First-principles data

According to r²SCAN, Mg2Ti4CN [P-3m1, No. 164] has an e-ph resistivity at 300 K (I ∥ ab) of 20.57 μΩ-cm, a phonon resistivity ρph parallel to c at T = 300 K of 60.19 μΩ-cm, a dimensionless electron–phonon coupling λel-ph of 0.293 and a 300 K electron mean free path of 6.718 nm.
At the r²SCAN level, YTiB4 [P6/mmm, No. 191] shows an e-ph resistivity at 300 K (I ∥ ab) of 7.282 μΩ-cm, a phonon resistivity ρph parallel to c at T = 300 K of 11.00 μΩ-cm, a dimensionless electron–phonon coupling λel-ph of 0.269 and a 300 K electron mean free path of 15.36 nm.
According to PBEsol, Zr2CTe [P63/mmc, No. 194] (in the Zr2BTe lattice) has an e-ph resistivity at 300 K (I ∥ ab) of 18.54 μΩ-cm, a phonon resistivity ρph parallel to c at T = 300 K of 24.33 μΩ-cm, a dimensionless electron–phonon coupling λel-ph of 0.170 and a 300 K electron mean free path of 15.76 nm.
According to r²SCAN, Ti6GaN [R-3, No. 148] has an e-ph resistivity at 300 K (I ∥ ab) of 110.5 μΩ-cm, a phonon resistivity ρph parallel to c at T = 300 K of 59.41 μΩ-cm, a dimensionless electron–phonon coupling λel-ph of 0.471 and a 300 K electron mean free path of 2.167 nm.
At the PBEsol level, Pd2AgZn6 [P-62m] shows an e-ph resistivity at 300 K (I ∥ ab) of 7.994 μΩ-cm, a phonon resistivity ρph parallel to c at T = 300 K of 15.77 μΩ-cm, a dimensionless electron–phonon coupling λel-ph of 0.413 and a 300 K electron mean free path of 11.33 nm.
At the r²SCAN level, BaMgAu2Ga [I-4m2] shows an e-ph resistivity at 300 K (I ∥ ab) of 23.11 μΩ-cm, a phonon resistivity ρph parallel to c at T = 300 K of 62.46 μΩ-cm, a dimensionless electron–phonon coupling λel-ph of 0.542 and a 300 K electron mean free path of 5.683 nm.
At the r²SCAN level, YZrNi4Ga2 [P-6m2, No. 187] shows an e-ph resistivity at 300 K (I ∥ ab) of 20.39 μΩ-cm, a phonon resistivity ρph parallel to c at T = 300 K of 56.85 μΩ-cm, a dimensionless electron–phonon coupling λel-ph of 0.415 and a 300 K electron mean free path of 4.929 nm.
According to r²SCAN, ordered Hf0.5Zr0.5Rh3 [P4/mmm, No. 123] (in the HfNbRh6 lattice) has an e-ph resistivity at 300 K (I ∥ ab) of 10.26 μΩ-cm, a phonon resistivity ρph parallel to c at T = 300 K of 9.984 μΩ-cm, a dimensionless electron–phonon coupling λel-ph of 0.308 and a 300 K electron mean free path of 9.364 nm.
At the PBEsol level, Sc6Al2CN [Fm-3m, No. 225] (uniaxially strained by -2.4% along [111]) shows an e-ph resistivity at 300 K (I ∥ ab) of 21.75 μΩ-cm, a phonon resistivity ρph parallel to c at T = 300 K of 21.79 μΩ-cm, a dimensionless electron–phonon coupling λel-ph of 0.107 and a 300 K electron mean free path of 14.28 nm.
At the r²SCAN level, Ti2InSi [P4/mmm] shows an e-ph resistivity at 300 K (I ∥ ab) of 25.34 μΩ-cm, a phonon resistivity ρph parallel to c at T = 300 K of 57.14 μΩ-cm, a dimensionless electron–phonon coupling λel-ph of 0.384 and a 300 K electron mean free path of 5.741 nm.
At the PBEsol level, Zr3PtAl3Si2 [P-62m, No. 189] (remark: doubtful) shows an e-ph resistivity at 300 K (I ∥ ab) of 164.1 μΩ-cm, a phonon resistivity ρph parallel to c at T = 300 K of 274.5 μΩ-cm, a dimensionless electron–phonon coupling λel-ph of 1.640 and a 300 K electron mean free path of 1.280 nm.
According to r²SCAN, YTiP2 [R-3m] has an e-ph resistivity at 300 K (I ∥ ab) of 33.35 μΩ-cm, a phonon resistivity ρph parallel to c at T = 300 K of 26.49 μΩ-cm, a dimensionless electron–phonon coupling λel-ph of 0.406 and a 300 K electron mean free path of 4.764 nm.